DFT results

[rev-vdW-DF2//r2SCAN+rVV10] bare ruthenium(0001), (cyclopentadienyl)tris(dimethylamido)hafnium adsorbed on a full inhibitor layer of 1-hexyne (bound by BuCCH → C6H9* + ½ H2; 6.3 per nm²), less one molecule per cell,, 1.57 nm² cell (remark: not checked against measurements): molecular ΔE_ads (negative for binding) = -0.52 eV
[rev-vdW-DF2//r2SCAN+rVV10] SiO2(101) (α-cristobalite, 4.9 single SiOH/nm²), reaction OH* + BuSH → SBu* + H2O (BuSH = butanethiol), 1.63 nm² cell (remark: not checked against measurements): ΔEr for non-interacting reactants going to non-interacting products = 0.27 eV